Calculated properties

compound & system & functional & remark & log10 k_fwd (k_fwd in s⁻¹, adsorbed reactant) at 250 °C \\
\hline
Si0.5Ge0.5(100) whose mixed Si-Ge dimers bear OH on Si and H on Ge, on alternating sides of the row & reaction Ge-H* + MoCl5 → Ge-MoCl4* + HCl, surface cell area 1.22 nm², p = 10 Pa & transition-state theory on rev-vdW-DF2//r²SCAN+rVV10 & this method missed its lab check on sticking probabilities; a higher saddle may lie on the way; an unconfirmed saddle; one random arrangement of the alloy; with estimated vibrations & 5.4 \\
amorphous HfO2 with 6.7 OH/nm² & reaction Hf(NO3)4 → Hf(NO3)3* + NO3* at a full inhibitor layer of acetic acid (bound by AcOH + OH* → C2H3O2* + H2O; 6.7 per nm²), less one molecule per cell,, surface cell area 1.19 nm², p = 10 Pa & transition-state theory on rev-vdW-DF2//r²SCAN+rVV10 & not checked against measurements; an unconfirmed saddle; one patch of a glass that a learned potential made; with estimated vibrations & -6.7 \\
bare TiN(100) slab & reaction Mo(CO)6 → Mo(CO)5* + CO* at a full inhibitor layer of butanethiol (bound by BuSH → C4H9S* + ½ H2; 5.6 per nm²), surface cell area 1.78 nm², p = 10 Pa & transition-state theory on optB88-vdW//r²SCAN+rVV10 & not checked against measurements; from a constrained structure, not a true saddle; its electronic state is in doubt; the reference layer relaxed to a lower form; with estimated vibrations & -38.4 \\
β-Si3N4(0001) with 6.0 OH and 6.0 NH per nm², carrying the product of Mo(cht)(CO)3 → Mo(cht)(CO)2* + CO & reaction Mo(cht)(CO)2* + H2 → Mo(cht)(CO)(H2)* + CO, surface cell area 1.50 nm², p = 10 Pa & transition-state theory on optB88-vdW//r²SCAN+rVV10 & not checked against measurements; a lower path may exist; the precursor's own reaction is doubtful; the slab has a lower form & -5.1 \\
amorphous SiO2 with 4.1 OH/nm² & reaction Ru(tmm)(CO)3 → Ru(tmm)(CO)2* + CO (Ru(tmm)(CO)3 = tricarbonyl(trimethylenemethane)ruthenium) at a full inhibitor layer of phenylphosphonic acid (bound by PhPO3H2 + OH* → PC6H6O3* + H2O; 3.4 per nm²), surface cell area 1.45 nm², p = 10 Pa & transition-state theory on rev-vdW-DF2//r²SCAN+rVV10 & not checked against measurements; from a constrained structure, not a true saddle; one patch of a glass that a learned potential made; the slab has a lower form; with estimated vibrations & -50.9 \\
(NH2 + H)/Si(100)-(2×1) (1 NH2 and 1 H per dimer, all NH2 on the same side of the row) & reaction Si-H* + Ru(tmm)(CO)3 → Si-Ru(CO)3(tmm·H)* (Ru(tmm)(CO)3 = tricarbonyl(trimethylenemethane)ruthenium), surface cell area 1.18 nm², p = 10 Pa & transition-state theory on optB88-vdW//r²SCAN+rVV10 & r2SCAN+rVV10 missed its lab check on sticking probabilities; from a constrained structure, not a true saddle; with estimated vibrations & -4.3 \\
bare ruthenium(0001) & reaction [C5H6O2]H* + CoCp2 → [C5H6O2]Co(C5H5)* + CpH (CoCp2 = bis(cyclopentadienyl)cobalt) at a full inhibitor layer of acetylacetone (enol) (bound by Hacac → C5H7O2* + ½ H2; 2.5 per nm²), surface cell area 1.57 nm², p = 10 Pa & transition-state theory on optB88-vdW//r²SCAN+rVV10 & not checked against measurements; with estimated vibrations & -6.9 \\
bare tungsten(110) & reaction Hf(NMe2)4 → Hf(NMe2)3* + NMe2* (Hf(NMe2)4 = tetrakis(dimethylamido)hafnium) at a full inhibitor layer of tris(dimethylamino)(methyl)silane (bound by SiMe(NMe2)3 → SiC5H15N2* + C2H6N*; 1.3 per nm²), surface cell area 1.48 nm², p = 10 Pa & transition-state theory on rev-vdW-DF2//r²SCAN+rVV10 & not checked against measurements; the inhibitors move aside, over an unknown barrier; with estimated vibrations & -19.2 \\
amorphous InGaZnO4 with 6.9 OH/nm² & reaction O-H* + Hf(MeCp)2Me(OMe) → O-Hf(MeCp)2(OMe)* + CH4 (Hf(MeCp)2Me(OMe) = methoxo(methyl)bis(methylcyclopentadienyl)hafnium), surface cell area 1.16 nm², p = 10 Pa & transition-state theory on rev-vdW-DF2//r²SCAN+rVV10 & this method missed its lab check on sticking probabilities; one patch of a glass that a learned potential made; the slab has a lower form & 8.3 \\
bare Pnma-NiSi(010) (b < a, c) & reaction Hf(NMe2)4 → Hf(NMe2)3* + NMe2* (Hf(NMe2)4 = tetrakis(dimethylamido)hafnium) at a full inhibitor layer of butanethiol (bound by BuSH → C4H9S* + H*; 4.4 per nm²), less one molecule per cell,, surface cell area 1.13 nm², p = 10 Pa & transition-state theory on rev-vdW-DF2//r²SCAN+rVV10 & not checked against measurements; crowded by its periodic images; from a constrained structure, not a true saddle; the reference layer relaxed to a lower form; the slab has a lower form; with estimated vibrations & -27.9 \\
bare cobalt(0001) & reaction [C4H9O3P]H* + Ru(EtCp)2 → [C4H9O3P]Ru(EtCp)* + EtCpH (Ru(EtCp)2 = bis(ethylcyclopentadienyl)ruthenium) at a full inhibitor layer of butylphosphonic acid (bound by BuPO3H2 → PC4H10O3* + ½ H2; 5.4 per nm²), less one molecule per cell,, surface cell area 1.47 nm², p = 10 Pa & transition-state theory on rev-vdW-DF2//r²SCAN+rVV10 & not checked against measurements; from a constrained structure, not a true saddle; with estimated vibrations & -27.6 \\
model of the native oxide film on cobalt, wurtzite CoO(0001) with bridging OH at a surface density of 5.7 nm⁻² & reaction Mo(cht)(CO)3 → Mo(cht)(CO)2* + CO (Mo(cht)(CO)3 = tricarbonyl(cycloheptatriene)molybdenum), surface cell area 1.40 nm², p = 10 Pa & transition-state theory on HSE06-D3(BJ)//r²SCAN+rVV10 & r2SCAN+rVV10 missed its lab check on sticking probabilities; an approximate top, which may be no true saddle; includes a rearrangement of the surface; the adsorbed molecule has a nearly broken bond; the saddle may be that of another motion & -6.1 \\